Zn3V2O8 in P-1, at 5 GPa
functional: DFT-LDA
volume per atom: 11 Å³/atom